First-principles data

LDA on r2SCAN+rVV10 geometries run on slab model of the orthorhombic Pca21 Hf0.5Zr0.5O2 (011) surface (free-standing, 8 cation layers), polar axis c, Hf and Zr in alternate planes, at +3% biaxial strain, with 1 × (OH⁻ added on the positive face and H⁺ added on the negative face) per 40 Å² cell (remark: not checked against measurements; sensitive to the arrangement of H) finished: vacuum level at the polarization's positive face minus that at its negative face = 1.56 eV
PBEsol on r2SCAN+rVV10 geometries run on a free-standing (011) film of 8 cation layers cut from polar orthorhombic (Pca21) HfO2, polar axis c, with 2 H2O taken up on each face per 37 Å² cell (remark: not checked against measurements; sensitive to the arrangement of H) finished: vacuum level at the polarization's positive face minus that at its negative face = -2.23 eV